AgCu3O2 [Cmce, orthorhombic] by r²SCAN -> maximum first-shell O–neighbour separation r_max 1.825 Å